r²SCAN gives H_O in a stack of (010)-oriented m-HfO$_2$ between (001)-oriented TiN electrodes with an O excess of 3.7 nm⁻² (10.0 Å from the electrode's outer plane at interface 1, in the monoclinic HfO2, at a site bonded to 3 Hf, 9.4×10¹³ per cm²) (remark: one site in one model) a charge state at the electrode Fermi level of 1 e, a Bader electron transfer from the defect to the electrode of 0.57, a Bader charge on H of -0.64 e and a d(H–Hf), shortest bond of the H atom of 2.11 Å. r²SCAN gives F_O in a stack of (010)-oriented m-ZrO$_2$ between (001)-oriented TiN electrodes with an O excess of 5.5 nm⁻² (10.0 Å from the electrode's outer plane at interface 1, in the monoclinic ZrO2, at a site bonded to 3 Zr, 9.2×10¹³ per cm²) (remark: one site in one model) a charge state at the electrode Fermi level of 1 e, a Bader electron transfer from the defect to the electrode of 0.36, a Bader charge on F of -0.81 e and a d(F–Zr), shortest bond of the F atom of 2.18 Å.